Computed values

crystal & space group & system & functional & remark & result \\
\hline
Ca2Pd3Cu & R-3m & on the lattice of Ca2Pd3Ag & PBEsol & - & ρ0 × λ (∥ c) 14.31 10⁻¹⁶ Ω m² \\
tetragonal Cu2 Ta1 Zn3 & P4/mmm, tetragonal & - & r²SCAN & - & ρ0 × λ (∥ c) 14.21 10⁻¹⁶ Ω m² \\
tetragonal Ru1 Ti2 & P4/mmm, tetragonal & - & PBEsol & - & ρ0 × λ (∥ c) 13.87 10⁻¹⁶ Ω m² \\
W2GaSi3 & P4mm & - & r²SCAN & - & ρ0 × λ (∥ c) 46.33 10⁻¹⁶ Ω m² \\
tetragonal Au4 Cu1 Si1 & P4/mmm, tetragonal & - & r²SCAN & - & ρ0 × λ (∥ c) 10.29 10⁻¹⁶ Ω m² \\
HfVZn & P4/nmm & - & PBEsol & - & ρ0 × λ (∥ c) 30.49 10⁻¹⁶ Ω m² \\
tetragonal Al1 Mo4 & I4/m, tetragonal & - & r²SCAN & - & ρ0 × λ (∥ c) 13.26 10⁻¹⁶ Ω m² \\
Hf2TaC2 & R-3m & on the lattice of Hf2ZrC2 & r²SCAN & - & ρ0 × λ (∥ c) 15.36 10⁻¹⁶ Ω m² \\
hexagonal Cu1 La2 Si3 & P-6m2, hexagonal & - & PBEsol & - & ρ0 × λ (∥ c) 76.19 10⁻¹⁶ Ω m² \\
tetragonal Cu1 Mg2 Sc3 & P4/mmm, tetragonal & - & PBEsol & - & ρ0 × λ (∥ c) 30.18 10⁻¹⁶ Ω m² \\
tetragonal Ir1 Sr1 Ti1 & P4/nmm, tetragonal & - & PBEsol & - & ρ0 × λ (∥ c) 72.34 10⁻¹⁶ Ω m² \\
tetragonal Ni1 Pd1 Sn4 & P4/mmm, tetragonal & fixed PdAuSn4 cell & PBEsol & - & ρ0 × λ (∥ c) 14.87 10⁻¹⁶ Ω m² \\
tetragonal Cu1 Ru2 Sc3 & P4/mmm, tetragonal & - & r²SCAN & - & ρ0 × λ (∥ c) 11.75 10⁻¹⁶ Ω m² \\
trigonal Al3 Co1 Ni2 & P-3m1, trigonal & - & r²SCAN & - & ρ0 × λ (∥ c) 7.908 10⁻¹⁶ Ω m² \\
tetragonal Ca1 Rh1 Sn3 & I4mm, tetragonal & - & r²SCAN & - & ρ0 × λ (∥ c) 16.05 10⁻¹⁶ Ω m² \\
tetragonal Ga2 Pd1 Pt1 Sr1 & I-4m2, tetragonal & - & r²SCAN & - & ρ0 × λ (∥ c) 17.09 10⁻¹⁶ Ω m² \\
hexagonal Cu1 Sn1 Sr1 & P63/mmc, hexagonal & fixed SrCuGe cell & PBEsol & doubtful: two programs disagree under PBEsol & ρ0 × λ (∥ c) 64.17 10⁻¹⁶ Ω m² \\
hexagonal Mg5 Zn1 & P-62m, hexagonal & - & PBEsol & - & ρ0 × λ (∥ c) 9.495 10⁻¹⁶ Ω m² \\
rhombohedral C2 Mo1 V2 & R-3m, rhombohedral & fixed TiV2C2 cell & PBEsol & - & ρ0 × λ (∥ c) 5.616 10⁻¹⁶ Ω m² \\
tetragonal Co1 Pt1 Si4 & P4/mmm, tetragonal & - & r²SCAN & - & ρ0 × λ (∥ c) 18.92 10⁻¹⁶ Ω m² \\
tetragonal Ba1 Y1 Zn1 & P4/mmm, tetragonal & - & r²SCAN & - & ρ0 × λ (∥ c) 33.05 10⁻¹⁶ Ω m² \\
AlB2-type ScB2 & P6/mmm & - & r²SCAN+D3(BJ)-ATM & - & ρ0 × λ (∥ c) 11.91 10⁻¹⁶ Ω m² \\
V2In & I4/mmm & +1.5% uniaxial strain along [001] & r²SCAN & - & ρ0 × λ (∥ c) 52.52 10⁻¹⁶ Ω m²; E_strained − E_unstrained 1.724 meV atom⁻¹; σ (uniaxial, tension positive) 2.362 GPa \\
tetragonal Ca1 Ge1 Ru2 Si1 & I4mm, tetragonal & fixed CaCo2SiGe cell & PBEsol & - & ρ0 × λ (∥ c) 12.77 10⁻¹⁶ Ω m² \\
trigonal Al1 Co2 Si2 & P-3m1, trigonal & - & r²SCAN & - & ρ0 × λ (∥ c) 20.76 10⁻¹⁶ Ω m² \\
rhombohedral Au3 Ba1 Si1 & R3m, rhombohedral & - & PBEsol & - & ρ0 × λ (∥ c) 16.72 10⁻¹⁶ Ω m²; total-energy difference E − E_I4mm -9.46 meV atom⁻¹ \\
hexagonal Ni1 Rh1 Ta1 & P63/mmc, hexagonal & - & PBEsol & - & ρ0 × λ (∥ c) 37.39 10⁻¹⁶ Ω m²; polycrystalline Poisson's ratio ν (Hill average) 0.347; longitudinal acoustic velocity (polycrystalline average) 5.258 km s⁻¹; polycrystalline transverse sound velocity 2.543 km s⁻¹; elastic Debye temperature θD 356.0 K \\
tetragonal Au3 Ta1 Zn2 & P4/mmm, tetragonal & - & r²SCAN & - & ρ0 × λ (∥ c) 17.49 10⁻¹⁶ Ω m² \\
trigonal Al2 La1 Si2 Sr1 & P-3m1, trigonal & - & PBEsol & - & ρ0 × λ (∥ c) 32.58 10⁻¹⁶ Ω m²; polycrystalline Poisson's ratio ν (Hill average) 0.200; longitudinal acoustic velocity (polycrystalline average) 5.768 km s⁻¹; polycrystalline transverse sound velocity 3.533 km s⁻¹; elastic Debye temperature θD 407.4 K \\
tetragonal ordered Mg0.25Cd0.75 & I4/mmm, tetragonal & - & r²SCAN & - & ρ0 × λ (∥ c) 8.082 10⁻¹⁶ Ω m² \\
MgHf2Ir3 & P4/mmm & on the lattice of MgNb2Ir3 & PBEsol & - & ρ0 × λ (∥ c) 8.686 10⁻¹⁶ Ω m² \\
hexagonal As2 Au1 Ba2 Ni1 & P-6m2, hexagonal & - & PBEsol & doubtful: two programs disagree under PBEsol & ρ0 × λ (∥ c) 424.3 10⁻¹⁶ Ω m² \\